First-principles data

crystal  space group  theory  mean distance d<sub>avg</sub> of the 6 nearest atoms from the Eu site [Å]
EuNi<sub>2</sub>In<sub>2</sub>  C2/m  GGA-PBEsol  2.997